Computed values

We ran HSE06 on a (001) slab of intermetallic Ir₂Ni (~12 Å slab cut parallel to {110} of the cubic parent structure, with Rh occupying the outermost Ir sites) and found that its theoretical bandgap energy is 0.00 eV.
When a (001) slab of cubic calcium iridium phosphide CaIrP (P2₁3, no. 198) (12.3 Å thick layer) is calculated with HSE12s, the theoretical bandgap energy is 0.00 eV.
We ran PBEsol on a (101) slab of Fe₂Co₄CGe₂ (~12 Å slab cut parallel to {111} of the cubic parent structure, with Rh occupying the outermost Co sites) and found that its theoretical bandgap energy is 0.00 eV.
When tetragonal RbSrCl₂Br (P4/mbm, no. 127) is calculated with WC, the theoretical bandgap energy is 4.56 eV.
When a (112̄0) slab of rhombohedral cesium gold fluoride CsAuF₆ (R3̄, no. 148) (11.9 Å thick layer) is calculated with HISS, the theoretical bandgap energy is 5.47 eV.
When a (110) slab of tetragonal intermetallic Ti₅MoRu₄ (P4/mmm, no. 123) (8.6 Å thick layer) is calculated with HSE06, the theoretical bandgap energy is 0.00 eV.
When orthorhombic Cu₂SiSeTe₂ (Cmc2₁, no. 36) is calculated with M06-SX, the theoretical bandgap energy is 1.23 eV.
When the (11-20) surface of Cd3HgS2Se2 (R3m) (8.4 Å film) is calculated with HSE06, the theoretical bandgap energy is 2.10 eV.
We ran r²SCAN on triclinic intermetallic MnFe₄ (P1̄, no. 2) and found that its theoretical bandgap energy is 0.00 eV.
We ran PBEsol on a (112̄0) slab of intermetallic MnFe₂Co (t ≈ 7 Å, outermost Mn atoms replaced with Ni) (remark: doubtful) and found that its theoretical bandgap energy is 0.00 eV.
We ran r²SCAN on the (100) surface of HfTiB4 (I-4m2) (6.4 Å film) and found that its theoretical bandgap energy is 0.00 eV.
When monoclinic copper germanide Cu₅Ge (C2/m, no. 12) is calculated with HSE12s, the theoretical bandgap energy is 0.00 eV.